compound & case & functional & shortest bond from adsorbate C to surface Ti [Å] & largest change in Ru-C bond length on adsorption [Å] \\
\hline
Ru(EtCp)2 adsorbed on bare TiN(100) & coverage 0.86 per nm², intact & r²SCAN+rVV10 & 2.78 & 0.021 \\